Crystal  Case  Method  Remark  Anharmonic wavenumber (Morse estimate) [cm-1]
hydroxylated α-cristobalite SiO2(101) (single silanols, 4.9 OH/nm²)  band of the O-H stretch of weakly hydrogen-bonded OH bonded to Si (one mode per cell) at the reacting site after the step O-H* + Ir(MeCp)(chd) → O-Ir(chd)* + MeCpH (chd = 1,3-cyclohexadiene), computational cell 1.6 nm² in area  r²SCAN+rVV10  such values missed their lab check in r2SCAN+rVV10; the product may have lower forms; rough for a hydrogen-bonded group  3602
amorphous Si3N4 with 4.3 NH2 and 4.3 NH per nm²  band of the symmetric N-H stretch of weakly hydrogen-bonded NH2 bonded to Si (one mode per cell) at the reacting site after the step N-H* + Hf(NMe2)4 → N-Hf(NMe2)3* + HNMe2, 1.2 nm² cell  r²SCAN+rVV10  such values missed their lab check in r2SCAN+rVV10; one small patch, and a learned potential made the glass; the product may have lower forms; rough for a hydrogen-bonded group  3301